Calculations on cubic zinc metasilicate in Pm-3m with MS-PBEl (remark: doubtful: the gap is so narrow that the bands may be crossed or inverted) yield a theoretical minimum direct band gap of 0.886 eV.
Calculations on wurtzite cadmium sulfide in P6₃mc (+0.5% axial strain in the [1-100] direction) with SCAN0 yield a theoretical minimum direct band gap of 3.009 eV. In experiments on unstrained CdS (greenockite, P63mc), the band gap is 2.4 eV.
With HSE06+D3, we obtain for Ga2TeS in P63mc (at 4 GPa) a theoretical minimum direct band gap of 1.300 eV.
Calculations on rhombohedral ZnGa₂GeO₆ in R3 with HISS+SOC yield a theoretical minimum direct band gap of 5.871 eV, a Voigt–Reuss–Hill shear modulus of 93.75 GPa, a polycrystalline Young's modulus (Hill) of 248.6 GPa, an elastic constant C11 of 423.0 GPa, an elastic constant C12 of 200.7 GPa and an elastic constant C13 of 132.3 GPa.